Computed values

[PBE] Li₂YBiS₄ (No. 166): magnetization M = 0.00 μ_B/atom
[PBEsol] Pd6CdPb (Fm-3m): magnetization M = 0.00 μ_B/atom
[r2SCAN] GaAl₂ (No. 187): magnetization M = 0.00 μ_B/atom
[PBEsol] AgAu2Zn (Fm-3m): magnetization M = 0.00 μ_B/atom
[HSE06] Th₂O₂NF (No. 115): magnetization M = 0.00 μ_B/atom
[r2SCAN] CaLa2B10O19 (C2): magnetization M = 0.00 μ_B/atom
[r2SCAN] K₂LiWSb₃O₁₂ (No. 149): magnetization M = 0.00 μ_B/atom
[r2SCAN] BaBeGeO4 (Cm): magnetization M = 0.00 μ_B/atom
[r2SCAN] ZnPtO₃ (No. 148): magnetization M = 0.00 μ_B/atom
[r2SCAN] Pd₅H₄ (No. 87): magnetization M = 0.00 μ_B/atom
[optB86b-vdW] GeTe (No. 31): magnetization M = 0.00 μ_B/atom
[r2SCAN] CoRh₂H₈ (No. 123): magnetization M = 0.08 μ_B/atom
[r2SCAN+rVV10] ZrTe₂Se (No. 11): magnetization M = 0.00 μ_B/atom
[r2SCAN] KNaSb2S4 (P1): magnetization M = 0.00 μ_B/atom
[r2SCAN+rVV10] ZrTiSb (No. 129): magnetization M = 0.00 μ_B/atom
[r2SCAN+U] LiMnBr₄ (No. 82): magnetization M = 0.00 μ_B/atom